Computed values

* a shorted capacitor of polar (Pca21) Hf0.5Zr0.5O2 (001) between Mo(110) electrodes, 8 cation planes thick, ordered alloy, bcc Mo strained to fit the film, abrupt single-domain model, polarization counted from cubic fluorite, with 1/2 F added for each outermost cation at its top interface, at the bottom electrode: LDA on r2SCAN+rVV10 geometries (remark: the same calculation in r2SCAN+rVV10 missed its lab check; includes any change in the interface's bonding) n-type SBH difference between polarization states (away from minus toward the electrode) 0.00 eV